DFT results

* vacuum-separated Hf0.5Zr0.5O2 (111) slab containing 5 cation planes and constructed from the non-centrosymmetric orthorhombic structure (space group Pca2_1), polar axis c, Hf and Zr in alternating planes, 1 O²⁻ added on the positive face and 1 O²⁻ removed from the negative face per 45 Å² cell: r2SCAN+rVV10 (remark: not checked against measurements; the k-mesh can miss a band edge) ionization potential E_vac − E_VBM at the positively polarized surface 6.16 eV, E_vac − E_VBM at the negative polar surface 5.89 eV, electron affinity (positive polarization face) 2.30 eV, calculated energy band gap (counting any surface states) 3.86 eV
* isolated slab with 6 metal-atom layers built from bulk P42/nmc Hf0.5Zr0.5O2 in the (101) orientation, indexed on a 3.6 × 3.6 × 5.2 Å cell, Hf/Zr in alternating planes, bare, 1 Be_Hf + 1 V_O per 45 Å² cell, dopants in the middle layers: r2SCAN+rVV10 (remark: not checked against measurements; the doped film is only metastable; the k-mesh can miss a band edge) E_vac − E_VBM at the surface with the higher E_vac 7.14 eV, ionisation energy I measured to the lower of the slab's two vacuum levels 6.77 eV, electron affinity Eea of the termination with the higher vacuum energy 2.94 eV, electron affinity relative to the lower of the film's two vacuum levels 2.56 eV, calculated energy band gap (counting any surface states) 4.21 eV
* slab model of the orthorhombic Pbcn HfO2 (111) surface (free-standing, 5 cation layers), clean surfaces, biaxial strain ε = -3%, indices of the 4.9 × 5.7 × 5.2 Å bulk cell: r2SCAN+rVV10 (remark: the same calculation in HSE06 missed its lab check; it may have no barrier to the lower form; only metastable; the k-mesh can miss a band edge) depth of the bulk valence band maximum below the higher of the two surface vacuum levels 8.03 eV, bulk-referenced ionization potential on the side with the lower vacuum level 7.28 eV
* free-standing α-PbO2-type (Pbcn) GeO2(110) slab with 4 cation layers, indices for (a, b, c) = (4.3, 5.3, 4.8) Å, 3 H2O(ads) per 33 Å² on each side: r2SCAN+rVV10 (remark: not checked against measurements; some molecules are loosely bound and turn easily; sensitive to the arrangement of H; the k-mesh can miss a band edge) VBM depth below the mean vacuum level of the two faces 8.00 eV, mean electron affinity of the two faces 4.64 eV, calculated energy band gap (counting any surface states) 3.36 eV
* vacuum-separated ZrO2 (101) slab containing 8 cation planes and constructed from the non-centrosymmetric orthorhombic structure (space group Pca2_1), after in-plane cell relaxation, using pre-relaxation areas, no surface passivation, c as polar axis, P+ and P− faces as cut: HSE06 on r2SCAN+rVV10 geometries (remark: not checked against measurements; the film left that phase as it relaxed, and what it became depends on the search; the k-mesh can miss a band edge) E_vac − E_VBM at the negative polar surface 6.60 eV, electron affinity (positive polarization face) 1.48 eV, χ (P⁻ surface) 1.48 eV, calculated energy band gap (counting any surface states) 5.12 eV
* free-standing (10-10) film of hexagonal La2O3, space group P-3m1, 4 cation layers thick, hkl for a 3.9 × 3.9 × 6.1 Å cell, 2×1 in-plane cell, +2 HF per face per 48 Å²: r2SCAN+rVV10 (remark: not checked against measurements; sensitive to the arrangement of H; the k-mesh can miss a band edge) VBM depth below the mean vacuum level of the two faces 5.96 eV, mean electron affinity of the two faces 1.83 eV, calculated energy band gap (counting any surface states) 4.14 eV
* a free-standing (001) film of 6 cation layers cut from polar orthorhombic (Pca21) ZrO2, polar axis c, 1×2 cell, with 2 × (OH⁻ added on the positive face and H⁺ added on the negative face), doped with 1 Sn for Zr per 53 Å² cell, dopants in the middle layers: one-shot HSE06 on r2SCAN+rVV10 orbitals and geometries (remark: not checked against measurements; sensitive to the arrangement of H; the k-mesh can miss a band edge) ionization potential E_vac − E_VBM at the positively polarized surface 7.62 eV, E_vac − E_VBM at the negative polar surface 6.58 eV, electron affinity (positive polarization face) 2.34 eV, χ (P⁻ surface) 1.30 eV, calculated energy band gap (counting any surface states) 5.28 eV